Computed values

crystal, symmetry, case, functional, remark, result, experiment
BaHgOSe, P6_3mc, -, r²SCAN+rVV10, -, volumetric mass density 7.13 g/cm^3; energy relative to competing phases 78 meV atom⁻¹; cohesive energy Ec 3.73 eV atom⁻¹, -
InIr2PS3, Ima2, -, HSE, -, calculated band gap Eg 1.39 eV, -
NaBa2TcH6, Fm-3m, -, r²SCAN, -, total magnetic moment per atom 0.00 μB per atom, -
MnSc2CrO6, P21/c, -, r²SCAN, -, total magnetic moment per atom 0.00 μB per atom, -
MnP-type VAs, Pnma, no spin, r²SCAN, -, ΔHf -0.57 eV atom⁻¹, -
HoAu2Si2, I4/mmm, -, r²SCAN, 4f moments left out, total magnetic moment per atom 0.00 μB per atom, -
PbNi3O6, Cmcm, -, r²SCAN+rVV10, -, largest local moment 1.56 μB; magnetisation μ0M 0.00 T; energy change from FM to the most stable non-FM ordering -8 meV per magnetic atom, -
PbBi2Se4, R-3m, -, G0W0 with spin-orbit coupling, -, calculated band gap Eg 0.30 eV, band gap 0.32 eV
KBS2O8, C2, -, HSE, -, calculated Eg (direct) 8.14 eV, -
C2S, Fddd, -, r²SCAN, -, volumetric mass density 3.12 g/cm^3; energy relative to competing phases 20 meV atom⁻¹; cohesive energy Ec 6.19 eV atom⁻¹, "Ca2SiO4 (β, P21/c): density 3.28 g/cm³ (293 K)"
AgPS, Pnma, -, r²SCANh, -, calculated Eg (direct) 1.01 eV; volumetric mass density 4.56 g/cm^3; energy relative to competing phases 40 meV atom⁻¹, -
Er3Pd7P4, C2/m, -, r²SCAN, -, shear modulus of elasticity 57 GPa; Young's modulus of elasticity 151 GPa, -